{"formula": "silicon (Si)", "case": "substitutional chlorine impurity, charge +2, spin 1/2, about C2v symmetry, nucleus: Si with 4 Si at 2.35 to 2.37 Å, 3.54 Å from the atom with the most spin, mean of 4 alike", "xc": "r2SCAN on HSE06 geometries", "integrated spin magnetization in the atom's Voronoi volume [electrons]": 0.010}
{"formula": "4H-SiC", "sg": "P63mc", "case": "interstitial N next to interstitial O, 4H polytype, charge +2, spin 1/2, about Cs symmetry, nucleus: Si with 4 C at 1.86 to 1.97 Å, 2.81 Å from the atom with the most spin, mean of 2 alike", "xc": "PBEsol on HSE06 geometries", "integrated spin magnetization in the atom's Voronoi volume [electrons]": 0.038}